Calculated properties

| Formula | Symmetry | Case | Method | Result |
|---|---|---|---|---|
| Heusler TiPd2Al | Fm-3m | Hf substituting for Ti, 1 in 8 | DFT-HSE06 | near-Fermi-level density of states (DOS, window half-width ≈ 0.4 eV) 0.536 states/eV per atom |
| In₂AlP₃ (010) surface | Cm | film thickness 6.1 Å | DFT-PBEsol | specific surface energy 0.86 J/m^2 |